hybrid DFT (HSE06) run on monoclinic HfO2 (P21/c), Sr on Hf's site next to a vacancy of O, on the O site with 3 Hf neighbours at a mean 2.08 Å, net spin 0 μB at charge 0 and 1 μB at charge -1 (remark: the host also self-traps holes; such barriers missed their lab check, and real ones can be far lower) finished: height of the crossing point above the initial-state minimum in the configuration coordinate diagram, hole capture at q = -1 = 2.46 eV, Marcus barrier for valence-band hole capture by the -1 charge state = 1.73 eV